Simulation summary

PBEsol predicts that Sc4Ta2B3C [P1] has a formation energy from the elements of -0.32 eV atom⁻¹. PBEsol gives BaSi2 [P6/mmm] a formation energy from the elements of -0.42 eV atom⁻¹. As measured, BaSi2 (Pnma) has a formation enthalpy of -36.6 kcal/mol (298 K). r²SCAN predicts that Al2In3NAs3Sb [Cm] has a formation energy from the elements of -0.39 eV atom⁻¹. LDA gives Ta3NbNi4 [I4mm] (remark: doubtful: it includes the strain energy of another functional's geometry) a formation energy from the elements of -0.21 eV atom⁻¹. r²SCAN predicts that Sr2Pb2Sb2O [I4mm] has a formation energy from the elements of -1.11 eV atom⁻¹. PET-OMat-S (machine-learned potential) gives HfSn7B4N4 [Cm] a formation energy from the elements of 0.21 eV atom⁻¹. SCAN gives Ba2SiTeS3 [Cc] (remark: doubtful: it includes the strain energy of another functional's geometry) a formation energy from the elements of -1.70 eV atom⁻¹. r²SCAN predicts that TaNi7As2 [I4/mmm] has a formation energy from the elements of -0.24 eV atom⁻¹.